Calculated properties

| formula | symmetry | system | functional | remark | result |
|---|---|---|---|---|---|
| α-Al₂O₃ | No. 167 | complex formed by Ga incorporated on the Al sublattice and Cu in an interstitial position, charge +1, atom: Ga with 6 O at 1.87 to 2.12 Å, part of the defect | HSE06 ΔSCF on r²SCAN geometries | such values missed their lab check, which had only other elements | Ga 2p binding energy minus that of gallium substituting for aluminum in charge state 0 0.59 eV |
| initially bare amorphous InGaZnO4, then modified (added HF: 3.4 per nm²) | - | recoil ejection of InF from the surface, kick along the outward normal to the group InF as a whole, which has 4 In-O bonds to the surface and whose In lies 1.92 Å below the highest atom, 1.16 nm² cell at 0 K, one trajectory after a recoil of 13.99 eV, the departing fragment being the kicked atoms with any ligands that hung on them, less any that have broken away | r²SCAN molecular dynamics | a learned potential made the glass | vertical rise of the escaping fragment at 119.8 fs 3.51 Å; vertical rise of the escaping fragment at 157.3 fs 4.00 Å; vertical rise of the escaping fragment at 196.3 fs 4.51 Å |
| Al(C2H5)(dmap) adsorbed on Al/Cu-terminated θ-CuAl2(101) | - | dmap: 1-dimethylamino-2-propoxide | optB88-vdW//rev-vdW-DF2 | the same calculation in rev-vdW-DF2 missed its lab check | formation energy with Al(s), CH₄(g), H₂O(g), NH₃(g) and H₂(g) as reference species 2.49 eV |
| fluorinated m-HfO₂(-111) at a coverage of 18.3 F atoms nm⁻² | - | C atom (bonded to 3 H and C) of intact adsorbed EtCOOH, surface concentration Γ = 0.76 nm⁻² | r²SCAN on r²SCAN+rVV10 geometries | the surface is metastable, as it has a lower form; a bond of the surface opens | Bader charge on C in the ground state 0.04 e; Bader charge on C in the core-hole state, including the charge of the hole -1.08 e; gain in QTAIM electron population of the adsorbate due to the core hole (exaggerates the charge transfer) 0.07 |
| zinc-blende AlAs | F-43m | O on As's site next to O on As's site, charge +2, C2v symmetry, local vibrational mode: the 10th highest of 10 found about its light atoms, in a phonon gap | DFT-r2SCAN | further local modes may be missing | proportion of the mode's vibrational kinetic energy localized on one Al neighbor 1.94 Å from the O of the defect (4th highest of 4 such neighbors) 0.05; fraction of the mode's kinetic energy on a nearby As atom 0.03 |
| amorphous ternary oxide containing indium and zinc in a mole ratio of 1 to 1 | - | O atom (bonded to 2 In and 2 Zn; 3.25 Å from the defect) at interstitial H (charge -1; as a hydroxyl; nearest metals In at 2.6 Å, Zn at 2.6 Å, In at 2.6 Å, In at 2.9 Å and Zn at 2.9 Å) | DFT-r2SCAN | such values missed their lab check; a learned potential made the glass; metals trap two of the electrons, and in HSE06 such forms are almost never as stable as charge +1; includes a lasting rearrangement of the glass | ¹⁷O C_Q -2.75 MHz; asymmetry parameter η of the electric field gradient tensor 0.60 |
| Ga-site-doped GaN (P63mc, [Y]/([Y]+[Ga]) = 2.78%, N_Y = 1.2×10²¹ cm⁻³) | - | neutral impurities periodically arranged on sites of 3m symmetry, cell dimensions from r2SCAN for the undoped crystal | DFT-r2SCAN | not checked against measurements | ⟨dNN⟩ around Y 2.170 Å; minimum nearest-neighbor bond length d_min of Y 2.162 Å; largest first-shell Y–neighbor separation 2.194 Å; magnitude of the Y off-centring from the lattice site 0.03 Å; ⟨dNN⟩ of the replaced atom in the pure host 1.948 Å |
| H/4H-SiC(0001) (1 ML, atop Si) | - | F atom (in ClF, which has no bond to the surface; bonded to Cl) of reacted ClF3 (split into ClF (with no bond to the surface) and 2 × F (on Si)), surface concentration Γ = 1.02 nm⁻² | HSE06 ΔSCF on r²SCAN+rVV10 geometries | other products may be lower; less sure, as electrons probably drifted into a level that the hole pulls down; a charge-transfer final state, so the main line may lie higher | F 1s core ionization energy (relative to the vacuum level of the surface with no adsorbate, calibrated using one experimental peak) 689.08 eV |
| a-InGaZnO (In:Ga:Zn = 3:2:1) | - | In atom (bonded to 7 O at 2.10 to 2.62 Å), quenched structure 4, no defects | r²SCAN with semicore states | such values missed their lab check, which had only other elements; a learned potential made the glass | ¹¹⁵In quadrupole coupling C_Q (eQV_zz/h) -339 MHz |
| rutile (TiO₂) | - | Re incorporated on the Ti sublattice, charge 0, spin 3/2, about D2h symmetry, nucleus: Ti with 6 O at 1.93 to 1.99 Å, 3.57 Å from the atom with the most spin, mean of 4 alike | DFT-HSE06 | hardly checked against measurements for such a metal; much of the isotropic part may be the PAW potential's error; the orbital term is left out, and may be large | A_iso(⁴⁷Ti) -0.89 MHz |
| rutile SnO2 | P42/mnm | Al on Sn's site next to In on Sn's site, charge -1, spin 1/2, about Cs symmetry | r²SCAN on HSE06 geometries | - | total net spin on aluminum atoms -0.01 electrons; total net spin on indium atoms -0.01 electrons; total net spin on oxygen atoms 1.03 electrons; total net spin on tin atoms -0.01 electrons |
| CH₃CH₂OH adsorbed on (111)-oriented rhodium after prior adsorption of 1.9 C₅H₅ groups per nm² | - | surface cell area 1.57 nm² | r²SCAN+rVV10//rev-vdW-DF2 | the same calculation in rev-vdW-DF2 missed its lab check on clean surfaces; the slab's lower magnetic state isn't used | chemisorption or physisorption energy (negative if bound) -0.79 eV |
| Sn on Ru's site in amorphous Ru72B28 | - | mean over sites | DFT-r2SCAN | not checked against measurements; a learned potential made the glass; some hops differ from the host atom's; sites were chosen for an easy hop of the host's atom | binding energy with an adjacent ruthenium vacancy, positive when binding is favorable 0.46 eV |
| amorphous SiO₂ with a surface OH density of 4.1 nm⁻² | - | N atom (in a molecule with no bond to the surface; bonded to H and 2 C; accepting an H bond from O) of intact adsorbed HNEtMe, surface concentration Γ = 0.69 nm⁻² | PBEsol ΔSCF on r²SCAN+rVV10 geometries | its lab check passed, but had no case like this; one small patch, and a learned potential made the glass; the surface is metastable, as it has a lower form; at best metastable, as a reacted form is lower | N 1s core ionization energy (relative to the vacuum level of the surface with no adsorbate, calibrated using one experimental peak) 405.34 eV |
| zinc-blende CdTe | No. 216 | Te vacancy, net magnetization 1 μB (q = +1), 0 μB (q = 0) | HISS + one-dimensional multiphonon theory with HSE06 coupling | one charge is never the lowest (negative U); one vibration describes it poorly; from an extrapolated curve; such values missed their lab check badly, and real capture can be far faster | direct multiphonon hole capture cross-section at 300 K, charge state 0 1.3e-14 cm² |
| prereaction complex for the ligand exchange Ti(C₂H₅)₂F₂(g) + Zn(C₂H₅)₂(g) → Ti(C₂H₅)₃F(g) + Zn(C₂H₅)F(g) | - | singlet state | PW6B95-D3(BJ)//ωB97X-D3(BJ) | not checked against measurements | relative enthalpy at 298 K (vs. separated reactants) -25.2 kJ/mol |